formula & symmetry & system & theory & remark & result \\
\hline
ordered Ba0.5Sr0.5As & P-62m, no. 189 & hole carriers & HSE06+SOC & - & thermopower at 900 K for a doping level of 1e+18 cm⁻³ 137 uV/K; thermopower at 900 K for a doping level of 1e+19 cm⁻³ 412 uV/K; thermopower at 900 K for a doping level of 1e+20 cm⁻³ 235 uV/K; thermopower at 900 K for a doping level of 1e+21 cm⁻³ 90 uV/K \\
zinc molybdate (ZnMoO4) & C2/c, no. 15 & hole carriers & r²SCAN+SOC & - & thermopower at 900 K for a doping level of 1e+18 cm⁻³ 833 uV/K; thermopower at 900 K for a doping level of 1e+19 cm⁻³ 634 uV/K; thermopower at 900 K for a doping level of 1e+20 cm⁻³ 437 uV/K; thermopower at 900 K for a doping level of 1e+21 cm⁻³ 245 uV/K \\
strontium chromate (SrCrO4) & I41/a, no. 88 & n-type carriers & r²SCAN+SOC & - & thermopower at 900 K for a doping level of 1e+18 cm⁻³ -816 uV/K; thermopower at 900 K for a doping level of 1e+19 cm⁻³ -618 uV/K; thermopower at 900 K for a doping level of 1e+20 cm⁻³ -420 uV/K; thermopower at 900 K for a doping level of 1e+21 cm⁻³ -230 uV/K \\
IrSiS & P21/c & electrons & HSE06+SOC & - & thermopower at 900 K for a doping level of 1e+18 cm⁻³ -752 uV/K; thermopower at 900 K for a doping level of 1e+19 cm⁻³ -553 uV/K; thermopower at 900 K for a doping level of 1e+20 cm⁻³ -355 uV/K; thermopower at 900 K for a doping level of 1e+21 cm⁻³ -162 uV/K \\
holmium tetraboride (HoB4) & P4/mbm, no. 127 & n-type carriers & r²SCAN+SOC & The undoped crystal's own electrons and holes change the coefficient by 10 μV/K or more up to 10²¹ per cm³ at 300 K, up to 10²¹ at 600 K and up to 10²¹ at 900 K, and the second set's often at heavier doping and lower temperature too. Those values, of which some even have their sign reversed, hang on the overlap, and on giving electrons and holes the same relaxation time. r2SCAN can close a real gap & thermopower at 900 K for a doping level of 1e+18 cm⁻³ 2 uV/K; thermopower at 900 K for a doping level of 1e+19 cm⁻³ 2 uV/K; thermopower at 900 K for a doping level of 1e+20 cm⁻³ 1 uV/K; thermopower at 900 K for a doping level of 1e+21 cm⁻³ -8 uV/K \\
PNF2 & Cmc21, no. 36 & hole carriers & HSE06+SOC & - & thermopower at 900 K for a doping level of 1e+18 cm⁻³ 880 uV/K; thermopower at 900 K for a doping level of 1e+19 cm⁻³ 682 uV/K; thermopower at 900 K for a doping level of 1e+20 cm⁻³ 483 uV/K; thermopower at 900 K for a doping level of 1e+21 cm⁻³ 284 uV/K \\
ordered Hf0.5Zr0.5O2 & P-1, no. 2 & n-type carriers & HSE06+SOC & - & thermopower at 900 K for a doping level of 1e+18 cm⁻³ -732 uV/K; thermopower at 900 K for a doping level of 1e+19 cm⁻³ -534 uV/K; thermopower at 900 K for a doping level of 1e+20 cm⁻³ -337 uV/K; thermopower at 900 K for a doping level of 1e+21 cm⁻³ -156 uV/K \\
BaSr2(AsO4)2 & R-3m, no. 166 & hole carriers & HSE06+SOC & The holes are so heavy that they may hop rather than move in bands, which the calculation assumes & thermopower at 900 K for a doping level of 1e+18 cm⁻³ 893 uV/K; thermopower at 900 K for a doping level of 1e+19 cm⁻³ 695 uV/K; thermopower at 900 K for a doping level of 1e+20 cm⁻³ 497 uV/K; thermopower at 900 K for a doping level of 1e+21 cm⁻³ 299 uV/K \\
BaCa2Bi2 & P-3m1, no. 164 & hole carriers & r²SCAN+SOC & The undoped crystal's own electrons and holes change the coefficient by 10 μV/K or more up to 10¹⁸ per cm³ at 900 K, and the second set's often at heavier doping and lower temperature too. Those values hang on the gap, and on giving electrons and holes the same relaxation time. r2SCAN usually makes a gap too narrow. HSE06 gives these bands a gap of 1.18 eV & thermopower at 900 K for a doping level of 1e+18 cm⁻³ 433 uV/K; thermopower at 900 K for a doping level of 1e+19 cm⁻³ 522 uV/K; thermopower at 900 K for a doping level of 1e+20 cm⁻³ 332 uV/K; thermopower at 900 K for a doping level of 1e+21 cm⁻³ 161 uV/K \\
Sr4OF6 & P42/nmc, no. 137 & hole carriers & HSE06+SOC & The holes are so heavy that they may hop rather than move in bands, which the calculation assumes & thermopower at 900 K for a doping level of 1e+18 cm⁻³ 886 uV/K; thermopower at 900 K for a doping level of 1e+19 cm⁻³ 687 uV/K; thermopower at 900 K for a doping level of 1e+20 cm⁻³ 489 uV/K; thermopower at 900 K for a doping level of 1e+21 cm⁻³ 288 uV/K \\
Ruddlesden-Popper barium orthoplumbate & I4/mmm, no. 139 & hole carriers & r²SCAN+SOC & - & thermopower at 900 K for a doping level of 1e+18 cm⁻³ 844 uV/K; thermopower at 900 K for a doping level of 1e+19 cm⁻³ 646 uV/K; thermopower at 900 K for a doping level of 1e+20 cm⁻³ 447 uV/K; thermopower at 900 K for a doping level of 1e+21 cm⁻³ 248 uV/K \\
Ba2CdUO6 & Fm-3m & holes & r²SCAN+SOC & - & thermopower at 900 K for a doping level of 1e+18 cm⁻³ 783 uV/K; thermopower at 900 K for a doping level of 1e+19 cm⁻³ 585 uV/K; thermopower at 900 K for a doping level of 1e+20 cm⁻³ 387 uV/K; thermopower at 900 K for a doping level of 1e+21 cm⁻³ 193 uV/K \\
RbCu2Br3 & Cmcm, no. 63 & hole carriers & r²SCAN+SOC & The holes are so heavy that they may hop rather than move in bands, which the calculation assumes & thermopower at 900 K for a doping level of 1e+18 cm⁻³ 876 uV/K; thermopower at 900 K for a doping level of 1e+19 cm⁻³ 677 uV/K; thermopower at 900 K for a doping level of 1e+20 cm⁻³ 479 uV/K; thermopower at 900 K for a doping level of 1e+21 cm⁻³ 282 uV/K \\
NaMgSb & P4/nmm, no. 129 & n-type carriers & HSE06+SOC & - & thermopower at 900 K for a doping level of 1e+18 cm⁻³ -648 uV/K; thermopower at 900 K for a doping level of 1e+19 cm⁻³ -451 uV/K; thermopower at 900 K for a doping level of 1e+20 cm⁻³ -258 uV/K; thermopower at 900 K for a doping level of 1e+21 cm⁻³ -102 uV/K \\
magnesium sulfate (MgSO4) & Cmcm, no. 63 & n-type carriers & HSE06+SOC & - & thermopower at 900 K for a doping level of 1e+18 cm⁻³ -545 uV/K; thermopower at 900 K for a doping level of 1e+19 cm⁻³ -348 uV/K; thermopower at 900 K for a doping level of 1e+20 cm⁻³ -164 uV/K \\
SbSiTe3 & R-3, no. 148 & n-type carriers & r²SCAN+SOC & The undoped crystal's own electrons and holes change the coefficient by 10 μV/K or more up to 10¹⁸ per cm³ at 600 K and up to 10¹⁹ at 900 K, and the second set's often at heavier doping and lower temperature too. Those values hang on the gap, and on giving electrons and holes the same relaxation time. r2SCAN usually makes a gap too narrow. HSE06 gives these bands a gap of 0.66 eV & thermopower at 900 K for a doping level of 1e+18 cm⁻³ -170 uV/K; thermopower at 900 K for a doping level of 1e+19 cm⁻³ -341 uV/K; thermopower at 900 K for a doping level of 1e+20 cm⁻³ -221 uV/K; thermopower at 900 K for a doping level of 1e+21 cm⁻³ -97 uV/K \\